{"formula": "a Si dangling bond (backed by three C) near the interface of Al2O3 on 4H-SiC(0001)", "case": "0.9 Å into the 4H-SiC from interface 1, the Si face, (0001), of 4H-SiC against Al2O3, total charge +1, reaction: Si-H → bare Si + H in a nearby bond", "xc": "HSE06 hybrid DFT", "remark": "one path at one site in one model; the end is hardly a minimum; this method missed its lab check", "energy of the final state relative to the neutral passivated site alone and a hole at the valence edge of 4H-SiC [eV]": 2.11}